DFT results

When the O2 interstitial in amorphous In-Ga oxide with a cation ratio of In:Ga = 1:1 is calculated with DD-PBE0 (remark: a learned potential made the glass; not checked against measurements; only 4 of 8 sites gave a value; it may sooner change its charge at most sites; a lower hop is often missed; one hop doesn't show how mobile it is; the sites that gave a value needn't be typical), the standard deviation across sites next to voids of the minimum single-jump diffusion barrier of O2 (q = 0) is 0.55 eV.
When an interstitial N2 molecule in amorphous Ga2O3 is calculated with HSE06 (remark: a learned potential made the glass; not checked against measurements; a lower hop is often missed; one hop doesn't show how mobile it is), the standard deviation across sites next to voids of the minimum single-jump diffusion barrier of N2 (q = 0) is 0.76 eV.
When an interstitial N2 molecule in amorphous In-Ga-Zn oxide (In:Ga:Zn = 1:4:1) is calculated with HSE06 (remark: a learned potential made the glass; not checked against measurements; a lower hop is often missed; one hop doesn't show how mobile it is; the sites that gave a value needn't be typical), the standard deviation across sites next to voids of the minimum single-jump diffusion barrier of N2 (q = 0) is 0.79 eV.
We ran r2SCAN on an interstitial N2 molecule in amorphous In-Ga-Zn oxide (In:Ga:Zn = 2:3:1) (remark: a learned potential made the glass; not checked against measurements; a lower hop is often missed; one hop doesn't show how mobile it is) and found that its standard deviation across sites next to voids of the minimum single-jump diffusion barrier of N2 (q = 0) is 0.69 eV.